Simulation summary

Q: What does HSE06 ΔSCF on r2SCAN+rVV10 geometries give for a C atom (in C4H10AlO4; bonded to 3 H and Al) of the adsorbed product of the step O-AlMe(OiPr)* + O3 → O-AlMe(OCMe2-OOOH)* (earlier: AlMe2(OiPr) monomer binds at O-H and loses Me as CH4) on hydroxylated α-cristobalite SiO2(101) (single silanols, 4.9 OH/nm²) (coverage 0.61 per nm²) (remark: not checked against measurements; the product may have lower forms)?
A: The C 1s core-electron binding energy shift (ΔCEBE) relative to C attached to 3 H and Al in an isolated (CH3)2AlOCH(CH3)2 molecule is -0.60 eV.